According to RPA@r²SCAN, monoclinic YAuSO (Cm) (remark: doubtful: it includes the strain energy of another functional's geometry) has an energy of mixing from YAuO2 and YAuS2 in the R-3m structure of 29.74 meV/atom.